crystal & space group & functional & result \\
\hline
MnTiF₆ (manganese hexafluorotitanate) & Fm-3m, No. 225 & HSE06 & cell volume per atom 15.7 Å³ per atom \\
hafnium tin selenide HfSn₂Se₆ & P-31m, No. 162 & HSE12s & theoretical smallest valence-to-conduction band gap at the same k-point 1.294 eV \\